Simulation summary

kinetic Monte Carlo on PET-MAD (a learned potential) predicts that oxygen on Rh(111), after 100 L of O2 at 700 K has an oxygen coverage θ_O of 0.72 ML.
kinetic Monte Carlo on BEEF-vdW (Quantum ESPRESSO) gives O/Pt(111) (1000 L O2 at 350 K) an oxygen coverage θ_O of 0.18 ML.
kinetic Monte Carlo on the mean of r2SCAN and BEEF-vdW predicts that O/W(110) (50 L O2 at 350 K) has an oxygen coverage θ_O of 0.89 ML.
kinetic Monte Carlo on BEEF-vdW (VASP) predicts that chemisorbed O on 1 ML Pt/Ir(111) after dosing 100 L of O2 at 300 K has an oxygen coverage θ_O of 0.00 ML.
kinetic Monte Carlo on r2SCAN (our DFT code) gives O/Zr(0001) (3 L O2 at 350 K) an oxygen coverage θ_O of 0.095 ML.
kinetic Monte Carlo on r2SCAN (our DFT code) gives O/Ag(111) (300 L O2 at 600 K) an oxygen coverage θ_O of 0.00 ML.
kinetic Monte Carlo on BEEF-vdW (VASP) gives chemisorbed O on 1 ML Pd/Au(111) after dosing 3 L of O2 at 350 K an oxygen coverage θ_O of 0.009 ML.
kinetic Monte Carlo on r2SCAN (VASP) predicts that O/Ti(0001) (10 L O2 at 450 K) has an oxygen coverage θ_O of 0.24 ML.
kinetic Monte Carlo on r2SCAN (our DFT code) predicts that O/Pd(111) (30 L O2 at 400 K) has an oxygen coverage θ_O of 0.16 ML.
kinetic Monte Carlo on the mean of r2SCAN and BEEF-vdW gives O/Ru(0001) at +2% strain after exposure to 300 L of O2 at 600 K an oxygen coverage θ_O of 0.80 ML.
kinetic Monte Carlo on r2SCAN (VASP, hop ceiling: 10) predicts that oxygen on a monolayer of Rh on Ir(111), after 50 L of O2 at 450 K has an oxygen coverage θ_O of 0.44 ML.